Computed values

Within DFT-PBEsol, the (1 1 0) GaZnMn₂ surface [No. 225] (6.2 Å film) (remark: doubtful: this method may have relaxed the cell to another structure than the given one) is found to have a surface energy of 1.7 J/m2. Within DFT-HSE06, the (112̄0) Pd₂TeSe₆ surface [No. 162] (6.7 Å film) is found to have a computed band gap of 0.7 eV. ZrNiGe [Pnma] was studied in PET-OMat-S (machine-learned potential), where its volume equals 16 Å³/atom. The (100) surface of perovskite SrHfS3 [Pnma] (7.0 Å film) was studied in DFT-HSE06, where its electron affinity equals 3.6 eV. Within DFT-r2SCAN, neutral Nb_Ta (14-fold site) in WNb₃Ta₄ [No. 123] (32-atom cell) is found to have a density of states within about 0.4 eV of the Fermi level of 1.217 states/eV per atom. Within DFT-HSE06, the (1 0 0) In₄PAs₃ surface [No. 31] (6.4 Å film) is found to have a surface energy of 0.6 J/m2. Within rVV10, Nb3VSe8 [Imm2] is found to have a formation energy of -0.8 eV/atom. A neutral Se-on-In antisite in a sheet of InSbSSe2 (35-atom cell) was studied in DFT-PBEsol (remark: doubtful: the cell isn't fully relaxed), where its net spin moment of the cell equals 0.992 μB and its largest spin moment on one atom equals 0.220 μB. Within MACE-MPA-0 (machine-learned potential), Zn₂CdMg₃Te₃S₃ [No. 6] is found to have an energy of mixing from Mg3CdZn2S6 and Mg3CdZn2Te6 in the R3m structure of 39.18 meV/atom. Within DFT-HSE06, the (0 1 0) RhIrW surface [No. 11] (8.7 Å film) is found to have a density of states within about 0.2 eV of the Fermi level of 0.678 states/eV per atom. CoAl₇Ir₈ [No. 65] (middle pair) was studied in r²SCAN+rVV10 (remark: doubtful), where its interaction energy of the pair (negative for attraction) equals 0.261 eV. Within DFT-PBEsol, the (0001) surface of La2Pd6P [R-3m] (17.0 Å film) is found to have a density of states within about 0.2 eV of the Fermi level of 0.535 states/eV per atom. Co₄Zr₃Ge₄ [No. 12] was studied in AM05, where its density of states within about 0.4 eV of the Fermi level equals 0.760 states/eV per atom. Pd_Pt in Pt₃Sc₃Mg₂ [No. 193] (1 in 12) was studied in DFT-r2SCAN, where its density of states within about 0.4 eV of the Fermi level equals 0.657 states/eV per atom. Within DFT-HSE06, NiIr₃ [No. 187] is found to have a density of states within about 0.4 eV of the Fermi level of 0.900 states/eV per atom. the (0 1 0) FeSr₂BaO₅ surface [No. 71] (5.8 Å film) was studied in SevenNet-l3i5 (machine-learned potential), where its surface energy equals 1.0 J/m2.